| crystal | system | method | largest C-Cr-O angle [degrees] |
|---|---|---|---|
| gaseous Cr(CO)4(OH2)⁻ | doublet, anion of: aquatetracarbonylchromium | ωB97X-D3(BJ) | 176 |